Simulation summary

1. clean silicon (001) 2×1 surface under an equibiaxial in-plane strain of −3.0%, reaction Ge (second layer) + Si (top layer) → Ge (top layer) + Si (second layer) (direct exchange between the top two layers; the two bonded atoms swap places directly, with no adatom or vacancy to help), 2.22 nm² simulation cell: transition-state theory on HSE06-D3(BJ)//r2SCAN+rVV10 (remark: not checked against measurements; a bare dimer is flat rather than buckled in some state; its electronic state is in doubt) log10 of the rate constant of crossing the barrier in s⁻¹ (400 °C) 2.5, log10 of the rate constant of crossing the barrier in s⁻¹ (600 °C) 5.0, log10 of the rate constant of crossing the barrier in s⁻¹ (800 °C) 6.7, log10 of the rate constant of crossing the barrier in s⁻¹ (1000 °C) 7.8